Simulation summary

Compound, Space group, Case, Method, Electron affinity (EA) [eV]
YScCSe, P63mc, "(11-20) surface, 9.0 Å film", SOGGA, 3.7
ZrS₂ (zirconium(IV) sulfide), -, "substitutional Se on the S site in a sheet, 2.08% Se doping", r2SCAN, 5.2